Task: estimate the DFT (r2SCAN) result for the (10-10) surface of HoAgSn (space group P63mc) (ending in AgSn over 2 Ho).
Answer: surface energy γ 1.38 J m⁻²

Task: estimate the DFT (r2SCAN) result for a configurationally random alloy of TaTiAlC (space group P63/mmc).
Answer: mixing energy -33.9 meV atom⁻¹, regular solution parameter Ω -0.271 eV per shared site, density ρ 7.93 g/cm3 and volume expansion relative to Vegard's rule -0.2 %

Task: estimate the hybrid DFT (HSE06) result for the lithium-vacancy pair (Li_i–V_Si) in alpha-quartz SiO2 (space group P3221) (remark: the host may rearrange around v_Si–Li_i(0)).
Answer: binding energy of the complex (energy released on pairing) for neutral defects 5.47 eV

Task: estimate the r2SCAN+rVV10 with HSE06 band edges result for antisite selenium on the zinc sublattice (SeZn) in HgZn2Se3 (mercury zinc selenide) (space group Cc) (Wyckoff position 4a (0.0, 0.42, 0.0)).
Answer: number of unpaired electrons in the +2 charge state 0.00, number of unpaired electrons in the +1 charge state 1, number of unpaired electrons in the 0 charge state 0.00 and number of unpaired electrons in the -2 charge state 0.00

Task: estimate the hybrid DFT (HSE06) result for Ag on Zn's site next to a vacancy of Zn in zinc-blende ZnS (space group F-43m) (remark: the host may rearrange around Ag_Zn–v_Zn(0); Ag_Zn–v_Zn can rearrange into a lower defect).
Answer: binding energy of the complex (energy released on pairing) for neutral defects 0.58 eV

Q: What does r2SCAN+rVV10 give for a (010)-oriented C8H8Cu2N8 surface (space group P21/c) (outermost layer Cu, subsurface N, from the bulk band edges)?
A: The ionization potential is 5.59 eV.

Task: estimate the hybrid DFT (HSE06) result for the strontium-calcium pair (SrZr–CaZr) in baddeleyite (ZrO2) (remark: the host may rearrange around Ca_Zr–Sr_Zr(0)).
Answer: net spin moment at charge 0 0 μ_B

Q: What does r2SCAN with HSE06 band edges give for an yttrium-site vacancy (VY) in Y5ScN6 (yttrium scandium nitride) (space group C2/m) (at (0, 0.34, 0), Wyckoff 4g, synthesis conditions most conducive to this defect)?
A: The defect formation enthalpy with the Fermi energy at midgap is 5.51 eV.